Computed values

Within hybrid DFT (HSE06), a H_i-H_i pair in β-trisilicon tetranitride (charge -1, spin 1/2, about Cs symmetry, nucleus: N with 3 Si at 1.71 to 1.75 Å, 1.75 Å from the atom with the most spin, mean of 2 alike, the lower in isotropic coupling's size of 2 such) (remark: this charge is never the stable one) is found to have an isotropic ¹⁴N hfcc of 11.3 MHz, a ¹⁴N anisotropic hyperfine constant b (A∥ = a + 2b) of 1.18 MHz, a ¹⁴N nuclear quadrupole coupling constant of -2.34 MHz, an asymmetry parameter η of 0.10, a ∫(ρ↑ − ρ↓) dV over the atom's Voronoi cell of 0.039 electrons and a Ns↑ − Ns↓ in the atom's PAW sphere of 0.003 electrons.